Computed values

iron diantimonide (FeSb2) (I4/mcm, #140), same cell size and shape as FeBi2
functional: HISS
remark: doubtful
min. optical phonon freq. at Γ (imag. as negative): -47.12 cm^-1